DFT results

LDA on rescaled PBEsol geometries run on NiAl (Pm-3m), step along [1-10] on the (110) surface, unreconstructed, one layer high, from the vicinal (4 4 -1) surface with terraces 11.4 Å wide, second lowest-energy edge termination in PBEsol at midway chemical potentials, whose least coordinated atom is Ni with 7 neighbours, with 0.5 fewer Al atoms per period than the crystal and its terraces would have (remark: such dipoles came out smaller than the few measured ones) finished: step dipole moment per period (positive if it lowers the work function) = 0.088 D
RPBE + transition-state theory with r2SCAN vibrations run on self-adatom on bcc Mo(110), ideal cut (remark: the same calculation in r2SCAN missed its lab check) finished: log10 of the defect's own diffusion coefficient in cm²/s at 300 °C (across [001]) = -7.5, log10 of the surface mass-transport diffusivity δD in cm³/s at 100 °C (across [001]) = -31.5, log10 of the surface mass-transport diffusivity δD in cm³/s at 300 °C (across [001]) = -23.9, log10 of the surface mass-transport diffusivity δD in cm³/s at 400 °C (across [001]) = -21.8
ωB97M-V//PBE0-D3(BJ) run on gas-phase reaction SbMe2(NHMe) → SbMe2 + NHMe (remark: not checked against measurements) finished: bond dissociation enthalpy at 298 K = 244.7 kJ/mol, Gibbs energy of reaction at 298 K and 1 bar = 194 kJ/mol, Gibbs energy of reaction at 500 K and 1 bar = 158 kJ/mol, Gibbs energy of reaction at 700 K and 1 bar = 124 kJ/mol
transition-state theory on HSE06-D3(BJ)//r2SCAN+rVV10 run on amorphous Si3N4 with 4.3 NH2 and 4.3 NH per nm², etch step (*N)2SiF2 + HF(g) + NH3(g) → (*N)SiF3 + *NH + NH3(g) (HF breaking the Si-N back bond, with NH3 as the proton's relay; once the site has reacted with 1 HF), at the Si that starts bonded to F at 1.59, F at 1.61, N at 1.73 and N at 1.75 Å, whose 1.75 Å bond breaks, 1.16 nm² cell (remark: r2SCAN+rVV10 missed its lab check on barriers; a lower path may exist; its edge-sharing tetrahedra may be unusually reactive; one patch of a glass that a learned potential made; one site of one small amorphous model; the surface is metastable, as it has a lower form) finished: log10 of the rate constant of crossing the barrier in s⁻¹ (from the adsorbed state, 25 °C) = -14.8, log10 of the rate constant of crossing the barrier in s⁻¹ (from the adsorbed state, 250 °C) = -3.9, log10 of the rate constant of crossing the barrier in s⁻¹ (from the adsorbed state, 600 °C) = 1.8